compound	space group	system	theory	result
tetragonal HgMg2SeTe2	I-4m2	-	DFT-PBEsol	electron band mass 0.09 m₀
Nowotny–Juza lithium zinc phosphide	-	-0.75% uniaxial deformation along [111]	r2SCAN+rVV10	theoretical minimum direct band gap 2.188 eV